Q: What does RPBE//rev-vdW-DF2 give for atomic Cl adsorbed on Si-terminated Mo3Si(110) precovered with 14.8 N per nm² (1.35 nm² cell) (remark: the same calculation in rev-vdW-DF2 missed its lab check on clean surfaces; the surface itself rearranges; the layer rearranges into a lower form than its reference; the layer has a lower arrangement that the search missed; may include a further rebuilding of the surface)?
A: The surface binding energy of the adsorbate, Eb (negative if bound) is -3.47 eV.

Task: estimate the optB88-vdW//rev-vdW-DF2 result for SiH3Cl adsorbed on Si-terminated CoSi2(111) with 4.0 Cp groups per nm² adsorbed beforehand (in-plane cell area 1.49 nm²) (remark: the same calculation in rev-vdW-DF2 missed its lab check on clean surfaces; the layer has a lower arrangement that the search missed).
Answer: surface binding energy of the adsorbate, Eb (negative if bound) -0.50 eV

Q: What does ωB97M-V//r2SCAN+rVV10 give for SiMe3(NMe2) adsorbed on α-quartz SiO2(10-10) with 7.6 vicinal silanols per nm² (adsorbed without dissociation, 0.76/nm²) (remark: the same calculation in r2SCAN+rVV10 missed its lab check; at best metastable, as a reacted form is lower in r2SCAN+rVV10)?
A: The adsorption energy, negative when adsorption is favourable is -0.87 eV.

Task: estimate the rev-vdW-DF2//r2SCAN+rVV10 result for AlMe2(OiPr) adsorbed on bare β-Si3N4(0001) (coverage 0.67 per nm², intact) (remark: not checked against measurements; counts from the monomer, though the vapour can be largely dimers; the surface is metastable, as it has a lower form; at best metastable, as a reacted form is lower in r2SCAN+rVV10).
Answer: adsorption energy, negative when adsorption is favourable -4.87 eV

Task: estimate the r2SCAN+rVV10//rev-vdW-DF2 result for H2* on Al3Ta(110) (Al-terminated) with 8.6 Cl per nm² pre-adsorbed (in-plane cell area 1.4 nm²) (remark: the same calculation in rev-vdW-DF2 missed its lab check on clean surfaces; the surface itself rearranges; the layer has a lower arrangement that the search missed; may include a further rebuilding of the surface).
Answer: surface binding energy of the adsorbate, Eb (negative if bound) -0.05 eV and ΔE_ads relative to the clean surface (positive = weaker adsorption) 0.00 eV

Task: estimate the RPBE//rev-vdW-DF2 result for Al(CH3CH(CH2)CH3)3 adsorbed on Al-terminated θ-CuAl2(001) precovered with 1.6 hfac per nm² (1.83 nm² cell, hfac: hexafluoroacetylacetonate) (remark: the same calculation in rev-vdW-DF2 missed its lab check on clean surfaces; the surface itself rearranges; it may split as it lands).
Answer: surface binding energy of the adsorbate, Eb (negative if bound) 1.21 eV

Task: estimate the r2SCAN+rVV10//rev-vdW-DF2 result for N2H4(ad) on a Mo(321) slab preloaded with 1.8 acac ligands per nm² (1.67 nm² cell, acac: acetylacetonate) (remark: the same calculation in rev-vdW-DF2 missed its lab check on clean surfaces; the layer has a lower arrangement that the search missed).
Answer: surface binding energy of the adsorbate, Eb (negative if bound) -1.91 eV

Q: What does r2SCAN+rVV10//rev-vdW-DF2 give for chd adsorbed on Ru(0001) precovered with 1.3 dmpd per nm² (1.59 nm² cell, chd: 1,3-cyclohexadiene, dmpd: 2,4-dimethylpentadienyl) (remark: the same calculation in rev-vdW-DF2 missed its lab check on clean surfaces)?
A: The surface binding energy of the adsorbate, Eb (negative if bound) is -2.47 eV.